First-principles data

| Formula | System | Theory | Remark | Result |
|---|---|---|---|---|
| amorphous Ga$_2$O$_3$ | Ga atom (bonded to 5 O; 3.94 Å from the defect) at an O vacancy holding two H (charge +2; as one H on metal and a hydroxyl; the missing O was bonded to 3 Ga; nearest metals Ga at 1.8 Å, Ga at 1.9 Å, Ga at 2.4 Å, Ga at 3.1 Å and Ga at 3.5 Å) | HSE06 on r2SCAN geometries | such values missed their lab check; a learned potential made the glass | ⁷¹Ga quadrupolar coupling constant C_Q -12.9 MHz |
| InGaZnO$_4$ quenched into the amorphous state at 3 K ps⁻¹ | Ga atom (with a share of the trapped electrons; neighbours O at 1.88, 1.90 and 1.91 Å; nearest metal In at 2.66 Å; 3.06 Å from the defect) at interstitial H (charge -1; as a hydroxyl; nearest metals Ga at 2.4 Å, Zn at 2.5 Å, Zn at 2.9 Å, Zn at 2.9 Å and Ga at 3.1 Å) | LAK on r2SCAN geometries | such values missed their lab check; a learned potential made the glass; metals trap two of the electrons, and in HSE06 such forms are almost never as stable as charge +1 | ⁷¹Ga quadrupolar coupling constant C_Q 28.7 MHz; electric field gradient asymmetry parameter 0.12 |
| a-In–Ga–Zn–O with cation ratio In:Ga:Zn = 1:3:2 | Ga atom (bonded to 5 O; 2.57 Å from the defect) at interstitial H (charge -1; as H on metal; nearest metals Zn at 1.9 Å, In at 1.9 Å, Ga at 2.6 Å, In at 2.8 Å and Zn at 2.8 Å) | r²SCAN | such values missed their lab check; a learned potential made the glass; usually not the lowest form at this charge; includes a lasting rearrangement of the glass | ⁷¹Ga quadrupolar coupling constant C_Q -13.9 MHz; electric field gradient asymmetry parameter 0.85 |